Simulation summary

| Formula | Case | Functional | Remark | Result |
|---|---|---|---|---|
| methylated a-SiO2 slab modeling SiOCH, bearing 2.8 Si-CH3 groups and 1.4 OH groups per nm² | BCl3 adsorbed, 1.45 nm² cell | r2SCAN+rVV10 | one patch of a glass that a learned potential made; the slab may have a lower form | nearest-neighbour distance from the molecule's B to surface O 1.60 angstrom; nearest-neighbour distance from the molecule's Cl to surface H 2.43 angstrom; adsorption-induced elongation of the molecule's longest-stretched B-Cl bond 5 %; Bader net charge of the adsorbate -0.03 e |
| gas-phase reaction ScCl3(SMe2) → ScCl3 + Me2S | - | a collision-limit estimate on PBE0-D3(BJ) | not checked against measurements | log10(k∞,max/s⁻¹) at 200 °C 3.3; log10(k∞,max/s⁻¹) at 300 °C 5.8; log10(k∞,max/s⁻¹) at 400 °C 7.6 |
| clean monoclinic HfO2(-111) surface | etch step *HfF + HF(g) → *HfF-F + H (on 1 O) (HF splitting its H-F bond; once the site has reacted with 1 HF), 1.31 nm² cell | r2SCAN+rVV10 | - | d(Hf–F) of the new bond in the product 2.26 angstrom |
| a-InGaZnO4 at a low density of 5.53 g/cm³ | O atom (neighbours Ga at 1.83 Å (which has 4 O), Ga at 1.85 Å (4 O), Zn at 2.06 Å (4 O)), defect-free, quenched sample 8 | r2SCAN | not checked against measurements; a learned potential made the glass | initial-state O 1s core-level binding energy shift relative to the O average in the defect-free film 0.09 eV |
| perovskite NaTaO3 | (001) film at -3% biaxial strain, space group Pna21, pseudocubic axes a ≤ b, single domain at 0 K and fixed strain | r2SCAN+rVV10 with PBEsol's Born charges and ε∞ | this method missed its lab check; seems to include a switch that may be irreversible; the cell is polar, so this may be a frozen ferroelectric's response; the soft mode is very sensitive to the pseudopotentials | large-signal out-of-plane permittivity over ±1 MV/cm 272; out-of-plane ΔP at 1 MV/cm (stiffer polarity) 8.01 μC/cm2; dielectric energy storage density under 1 MV/cm perpendicular to the film for the stiffer field sign 3.20 J/cm³ |
| wz-CoO(0001) with 5.7 bridging OH nm⁻², as a model of the native oxide on cobalt | HfCl4 adsorbed on a full inhibitor layer of butanethiol (bound by BuSH + OH* → C4H9S* + H2O; 5.7 per nm²), less one molecule per cell,, 1.40 nm² cell | HSE06-D3(BJ)//r2SCAN+rVV10 | not checked against measurements; includes a rearrangement of the surface | E_ads of the molecule (negative = bound) -1.16 eV |
| SiF2I2 adsorbed on Co/Si-terminated CoSi(100) | - | rev-vdW-DF2 | - | ΔE_ZPE upon adsorption 0.01 eV; q_Bader(ads) 0.08 e; work-function difference between the surface with and without the adsorbate, one adsorbate per 1.17 nm² -0.39 eV; harmonic ν_max of the adsorbate 905 cm^-1 |
| diamond cubic silicon | substitutional N dopant (NSi), charge +1, Td symmetry, atom: the defect's N, with 4 Si as neighbours | RPBE at r2SCAN's lattice | - | Einstein wavenumber ν̃_E in the stiffest direction with the remaining atoms held fixed (supercell of 64 sites, one k-point) 410 cm^-1 |
| reaction Mo((CH3)3CN)2(NH2)* → Mo((CH3)3CNH)((CH3)3CN)(NH)* on Mo/N-terminated β-Mo2N(001) | - | harmonic transition-state theory on RPBE//rev-vdW-DF2 | the program warned about an electronic state | lg(k_fwd/s⁻¹) at 200 °C 1.7; lg(k_fwd/s⁻¹) at 300 °C 3.8; lg(k_fwd/s⁻¹) at 400 °C 5.3; log10 of the reverse rate constant in s⁻¹ at 300 °C 3.6 |
| clean AlN(0001) with N adatoms | reaction 2 N (adatoms) → N2(g) (desorption of a group V dimer) at two adatoms in neighbouring hollows (bare N and bare N), not counting the cost of moving one adatom there from the 2×2 pattern, 1.00 nm² cell | rev-vdW-DF2//r2SCAN+rVV10 | not checked against measurements; the products lie above the transition state; the saddle covers only part of the step | overall energy barrier including desorption (largest rise from any state to a later one) 3.31 eV |
| P21/c monoclinic phase of HfO2 with Sc dopants on 9.38% of cation sites and P co-dopants on 9.38% | stress-free, one quasi-random Hf26Sc3P3O64 cell | r2SCAN | not checked against measurements | mean optical dielectric constant 4.37 |
| amorphous In-Ga-Zn oxide (In:Ga:Zn = 1:3:2) | O atom (bonded to 2 Ga and 1 Zn; 3.70 Å from the defect) at interstitial H (charge -1; as a hydroxyl; nearest metals Zn at 2.5 Å, In at 2.7 Å, Ga at 2.8 Å, In at 2.8 Å and In at 3.0 Å) | r2SCAN | such values missed their lab check; a learned potential made the glass; metals trap two of the electrons, and in HSE06 such forms are almost never as stable as charge +1; includes a lasting rearrangement of the glass | ¹⁷O quadrupole coupling constant (C_Q) 5.32 MHz; electric field gradient asymmetry parameter 0.26 |
| interstitial O near the a-Al2O3/a-InGaZn4O7 interface | 2.3 Å into the amorphous Al2O3 from interface 2, bonded to 3 Al at charge 0, bonded to 3 Al at charge -2 | HISS | one site in one model; the defect moves or rebonds away from this site; not converged with the cell's size; the same calculation in HSE06 missed its lab check | U_eff (q = -1) -0.59 eV |
| gaseous Ni(CO)(PF3)⁺ | doublet, cation of: carbonyl(trifluorophosphine)nickel | ωB97X-D3(BJ) | - | Ni-C internuclear distance 1.941 angstrom; Ni-P internuclear distance 2.263 angstrom; bond angle ∠(C–Ni–P) 180 deg |
| Si at the fcc Cu Σ13(320)[001] STGB | substituting for Cu, 4.34 solute atoms per nm² | PBEsol + Landauer transport | the same calculation in r2SCAN missed its lab check on pure metals' clean boundaries; may not be converged | solute contribution to the specific grain boundary resistance 0.2 fΩ m²; RA product 0.316 fΩ m²; ⟨R⟩, average electron reflection probability 26.9 %; area-normalized Landauer conductance 0.8521 ×10¹⁵ S/m² |
| one K atom on free-standing monolayer 1H-MoSe2 with two Se vacancies, one in each face and as close as they can be | - | HSE06+rVV10 on r2SCAN+rVV10 geometries | not checked against measurements; the highest hop lies on one face, not in the crossing; assumes that the spin changes freely | E_b for penetration through the sheet, from the landing site 3.69 eV |